Calculated properties

1. monoclinic Sn$_{5}$Se$_{6}$ (C2/m): DFT (LDA) N(E) within ~0.4 eV of E$_{F}$ 0.414 states/eV per atom
2. rhombohedral Ti$_{2}$Mo$_{5}$ (R$\bar{3}$m), (0001) slab, 12.7 Å slab: DFT-r2SCAN N(E) within ~0.2 eV of E$_{F}$ 0.862 states/eV per atom
3. TiNi3Al6 (Amm2): MEAM (force field) compression modulus 126 GPa
4. rhombohedral LiLa$_{2}$FeO$_{6}$ (R$\bar{3}$): B1WC (remark: not the ground state) theoretical widest gap in the density of states around E$_{F}$ 2.137 eV, theoretical energy gap between occupied and unoccupied states 2.137 eV, maximum local spin moment 2.563 μB